DFT results

r2SCAN run on silicon (Si) (Fd3̄m), La interstitial at the perfect 60° dislocation, Burgers vector 1/2⟨110⟩, line along ⟨110⟩, glide plane (111), core structure: glide set, with a 5/7 ring and its core atoms paired along the line, one defect per 15.4 Å of line finished: distance between lanthanum and its closest atom in the bulk, charge +1 = 2.91 Å, q_Löwdin(La), bulk, defect charge +1 = 0.60 e
r2SCAN+rVV10 run on ZrCl₄ on the α-cristobalite SiO₂(101) facet with 4.9 Cl atoms per nm², coverage 0.61 per nm², intact finished: shortest Zr(adsorbate)-Cl(surface) bond length = 3.08 Å, largest change in Zr-Cl bond length on adsorption = 0.024 Å
r2SCAN run on am-In₂O₃, O atom (bonded to 3 In; 2.83 Å from the defect) at an O vacancy (charge 0; the missing O was bonded to 4 In; nearest metals In at 1.9 Å, In at 2.0 Å, In at 2.4 Å, In at 2.5 Å and In at 3.6 Å) (remark: such values missed their lab check; a learned potential made the glass; it may ionize in a larger cell) finished: ¹⁷O quadrupole coupling constant (C_Q) = 5.38 MHz, η (EFG) = 0.73
PBEsol run on magnesium oxide (MgO), interstitial Au (Auᵢ), in the lowest form on its migration path (remark: not checked against measurements) finished: relaxation volume ΔV_rel of the +1 charge state, Fermi energy at the valence band edge = 35.3 Å3, relaxation volume in charge state +1 with the Fermi level at the conduction band minimum = 45.0 Å3
PBE0-D3(BJ) on r2SCAN+rVV10 geometries run on HfAl₂O₅ in non-crystalline form, reaction Al-O + H2 → Al-H + H-O of one molecule with one Al-O bond, at one 1.8 Å bond picked for a low transition state, with the attacked Al bonded to 4 O, and the leaving O to 3 Al at angles of 120° and 131° to the bond (remark: barely checked against measurements; a learned potential made the glass; other bonds change too; probably about 0.2 eV too low, to judge by coupled cluster on molecules; the search is unsure in glasses with a metal; includes a lasting rearrangement of the glass) finished: E(TS) − E(free molecule) − E(empty glass) = 0.63 eV
rev-vdW-DF2 run on AlCl₃* on Al/Ir-terminated IrAl(110) precovered with 9.8 F*/nm², 1.02 nm² cell (remark: this method missed its lab check on clean surfaces; the surface itself rearranges; the layer rearranges into a lower form than its reference; an adsorbed state may be short-lived; it may split as it lands; the layer has a lower arrangement that the search missed; the search may have missed a lower arrangement of the layer; may include a further rebuilding of the surface; it binds differently on the clean surface) finished: weakening of adsorption relative to the clean surface (positive if weaker) = -0.22 eV
optB86b-vdW run on a bilayer of WSSe (S-W-Se from the bottom) on WSSe (Se-W-S from the bottom) in AbA BcB stacking, at +4% biaxial strain, sites lettered from the bottom, anions in capitals (remark: not checked against measurements) finished: calculated VBM–CBM gap = 0.42 eV
LC-ωPBE-D3(BJ)/SMD//B3LYP-D4 run on the aqueous cleavage of the Sn-O bond of SnF3-OSn(OH)3 (a cluster model of SnO2) by HCl, 3 further explicit waters, etchant at 1 mol/L, its parts already together, a path on which the metal first binds the new group (remark: this method missed its lab check; the change with temperature is unreliable; the metal has fewer neighbors than in many solids, so may react far more easily than its film; the metal may hold too few waters; ωB97M-V's barriers on metals are below measured ones; forms with a further bridge, which can be much lower, were left out) finished: log₁₀(k_TST/s⁻¹) per bond (80 °C, [preassociated etchant] = 1 M) = 2.6
r2SCAN run on MgZnO2 (Pmc21) with Sb on 3.12% of the Zn sites (6.6×10²⁰ cm⁻³), ordered alloy, periodic array of neutral dopants, at the undoped r2SCAN lattice, site symmetry m, no spin-orbit coupling (remark: not checked against measurements; another form is close in energy, and other methods may prefer it) finished: εF − εc = 0.581 eV
r2SCAN run on ferroelectric lithium tantalate (R3c), Er at the Li position (Er_Li) finished: shortest Er–O separation, defect charge +2 = 2.14 Å, displacement of Er from the lattice site in charge state +2 = 0.27 Å
TASK run on V_O + N near the Al₂O₃/Ge(001) interface, 0.4 Å into the amorphous Al2O3 from interface 1, the upper (001) face of Ge against Al2O3 (remark: one site in one model; the same calculation in HSE06 missed its lab check) finished: energy of the 0/-1 charge transition level above the valence-band maximum of germanium = 0.01 eV
HSE06 on r2SCAN geometries run on amorphous In-Ga-Zn oxide (In:Ga:Zn = 3:2:1), O atom (bonded to 2 In and 1 Ga; 3.38 Å from the defect) at an O vacancy (charge 0; the missing O was bonded to 3 In; nearest metals In at 1.7 Å, In at 2.0 Å, In at 2.3 Å, Ga at 3.0 Å and Ga at 3.5 Å) (remark: such values missed their lab check; a learned potential made the glass) finished: ¹⁷O quadrupole coupling constant (C_Q) = 5.71 MHz